Within DFT (r2SCAN), Au substituting for Pd (next to 4 Cu, 4 Mg and 6 Pd) in Mg4Pd5Cu (P4/mmm) (1 in 20) is found to have a density of electronic states g(E) within roughly 0.4 eV on either side of the Fermi level of 0.291 states/eV per atom. V_Pt⁰ in F9 Pd1 Pt2 (P321) (36-atom cell) was studied in optB88-vdW (remark: doubtful: a missing or small moment may come from starting with too little spin, or none), where its density of electronic states g(E) within roughly 0.4 eV on either side of the Fermi level equals 0.440 states/eV per atom. the H1 K1 O1 (010) surface (P2₁/c) (9.8 Å film) was studied in DFT (r2SCAN), where its surface energy equals 0.41 J/m². Within DFT (PBEsol), the C14 Laves phase LuRe₂ (101̄0) surface (9.2 Å film) is found to have a calculated bandgap energy of 0.00 eV. Within DFT (r2SCAN), W_Rh⁰ (site 2 of 3) in Rh3 W1 (C2/m) (32-atom cell, Rh-rich) is found to have an E_form of 1.82 eV. the Al3 Cu2 Hf2 Ni1 Sc1 (010) surface (Amm2) (5.6 Å film) was studied in DFT (r2SCAN), where its calculated bandgap energy equals 0.00 eV. Cd_Hf in δ-hafnium nitride (3.7% Cd) was studied in LAK, where its density of electronic states g(E) within roughly 0.4 eV on either side of the Fermi level equals 0.262 states/eV per atom. Within hybrid DFT (HSE06), Se_O in scheelite-type barium tungstate (I4₁/a) (3.12% Se) is found to have a calculated largest energy gap near the Fermi level of 4.326 eV and a calculated HOMO-LUMO gap of 4.326 eV. Within hybrid DFT (HSE06), the (101) surface of Sc2ZrCo3 (P4/mmm) (11.8 Å film) (remark: doubtful: it includes the strain energy of another functional's geometry) is found to have a surface energy of 2.19 J/m². Ir1 La1 Pt1 Si2 (P4/nmm) was studied in DFT (PBEsol), where its cell volume per atom equals 17.5 Å^3/atom. Within DFT (r2SCAN), a film, in (010) orientation, of Cs4 O4 Pt1 (about 13 Å thick (on the ordered crystal's own axes), with S for the outermost O) is found to have a CBM depth below vacuum of 3.68 eV. the Al2 La1 Sc1 (110) surface (P4/mmm) (10.0 Å film) was studied in DFT (PBEsol), where its density of electronic states g(E) within roughly 0.2 eV on either side of the Fermi level equals 0.682 states/eV per atom. CaYSe2 (P4/mmm) was studied in vdW-DF-cx, where its density of electronic states g(E) within roughly 0.4 eV on either side of the Fermi level equals 0.309 states/eV per atom. Within DFT-LDA, a 2D slab of Br1 H1 I1 Y1 (P6₃mc) (1 layer) (remark: doubtful: it includes the strain energy of another functional's geometry) is found to have a formation energy from the elements of -1.68 eV per atom. Na5H4F (C2/m) was studied in MS-B86bl (remark: doubtful: it includes the strain energy of another functional's geometry), where its formation energy from the elements equals -0.68 eV per atom. Within DFT (PBEsol), Ti1 Zn3 Zr2 (P4/mmm) is found to have a min. optical phonon freq. at Γ (imag. as negative) of 105.6 cm⁻¹. A neutral Sc interstitial in Sc4InN3 (P63/mmc) (48-atom cell) was studied in r²SCAN+SOC, where its density of electronic states g(E) within roughly 0.4 eV on either side of the Fermi level equals 0.279 states/eV per atom. A neutral In vacancy in InAs (P42/mnm) (32-atom cell, In-rich) was studied in DFT (r2SCAN) (remark: doubtful), where its E_form equals 3.84 eV. Within HSE12s, the Hf1 Sr2 Te4 (100) surface (Pbam) (8.2 Å film) is found to have a calculated minimum vertical band gap of 1.644 eV. The (100) surface of HfWO4 (P4/nmm) (3.5 Å film) was studied in DFT (PBEsol), where its ionization energy equals 3.77 eV. Within DFT (r2SCAN), Nb2MoGe2 (P4/mbm) is found to have an elastic stiffness c33 of 273.6 GPa, an elastic stiffness c44 of 131.8 GPa, a Voigt-Reuss-Hill Poisson ratio ν_VRH of 0.276, a longitudinal wave speed c_L in a polycrystal of 6.201 km/s, a v_t (polycrystal) of 3.450 km/s and a θ_D from the mean sound velocity of 451.9 K. Nb substituting for La in LaTaO4 (Cmc21) (1 in 4) was studied in hybrid DFT (HSE06) (remark: doubtful: differences from other cells or methods may come from unequal k-meshes, smearings or other settings), where its largest on-site spin moment equals 1.157 Bohr magnetons. Within PET-OMat-S (machine-learned potential), Lu substituting for Sc in Sc3RuGa3Ge2 (P31m) (1 in 9) is found to have an energy of substitution of -0.01 eV. Within TM, Zr6BSb2 (P-62m) (remark: doubtful: it includes the strain energy of another functional's geometry) is found to have a formation energy from the elements of -0.73 eV per atom. Mg4 Rb1 Sb3 (R3̄m) was studied in hybrid DFT (HSE06), where its calculated largest energy gap near the Fermi level equals 1.171 eV and its calculated HOMO-LUMO gap equals 1.171 eV. the Ag1 In2 Na1 Te4 (100) surface (I4̄2m) (6.4 Å film) was studied in r²SCAN+rVV10, where its ionization energy equals 4.81 eV. Br6 Tl2 Zr1 (R3̄) was studied in mTASK, where its electron effective mass equals 1.91 m_e. Within DFT (PBEsol), the (11-20) surface of TiVC2 (P63/mmc) (6.0 Å film) is found to have a calculated bandgap energy of 0.00 eV. Ti substituting for Pd in PdSe2 (Pa-3) (1 in 8) was studied in hybrid DFT (HSE06), where its density of electronic states g(E) within roughly 0.4 eV on either side of the Fermi level equals 0.482 states/eV per atom. Within SevenNet-l3i5 (machine-learned potential), Br6 Ce1 Cs2 (P3̄m1) is found to have a cell volume per atom of 41.5 Å^3/atom. Within SevenNet-0 (machine-learned potential), the (100) surface of Ni5Ga2Si (I4/mmm) (9.1 Å film) is found to have a surface energy of 1.34 J/m². Within DFT (PBEsol), H5 K2 N1 (Cm) is found to have a θ_D from the mean sound velocity of 268.9 K.